| formula | functional | remark | energy of the segregated solute minus that at its most stable site in bulk Ru [eV] |
|---|---|---|---|
| Co diffusion along the (21-31) twin boundary in hcp Ru | DFT (PBEsol) | the same calculation in r2SCAN missed its lab check | -0.50 |